Formula & Case & Functional & Remark & Result \\
\hline
O vacancy near the interface in HfO$_2$/SiO$_2$/Si(110) & Si(110)/a-SiO$_2$ interface 1, upper Si face, 2.5 Å inside the SiO$_2$, site with 2 nearest-neighbor Si & TASK & one site in one model; not converged with the cell's size; the same calculation in HSE06 missed its lab check & effective correlation energy U_eff at charge state +1 -3.15 eV \\
bare Ru(0001) & reaction TaCl5 → TaCl4* + Cl* (dissociative adsorption), 1.01 nm² cell & r2SCAN+rVV10 & this method missed its lab check on barriers & energy barrier measured from the adsorbed state 0.09 eV; E$_{TS}$ relative to separated reactants -4.00 eV; backward reaction barrier 0.01 eV; effective energy barrier (largest climb from any state to any later state on the path) 0.09 eV \\
SiBrI$_3$ on Si-terminated C54-TiSi$_2$(111) & - & detailed balance with unit sticking on rev-vdW-DF2 & this method missed its lab check on binding energies & log10 of the thermal desorption rate constant k$_{des}$ in s⁻¹ at 200 °C 10.0; log10 of the thermal desorption rate constant k$_{des}$ in s⁻¹ at 300 °C 11.2; log10 of the thermal desorption rate constant k$_{des}$ in s⁻¹ at 400 °C 12.0 \\
tetragonal rutile tin(IV) oxide & Ta interstitial defect & HSE06 + a hydrogenic model with r2SCAN's band mass & a lower state may be missing; spin-orbit coupling matters here, and is left out; less sure for a partly filled d or f shell; the host's gap may be too narrow; this method missed its lab check & E(+3/+2) - E$_{VBM}$ 2.64 eV; E$_{CBM}$ - E(+3/+2) 0.22 eV; E(+2/+1) - E$_{VBM}$ 2.76 eV; E$_{CBM}$ - E(+2/+1) 0.10 eV; E(+1/0) - E$_{VBM}$ 2.84 eV; E$_{CBM}$ - E(+1/0) 0.03 eV \\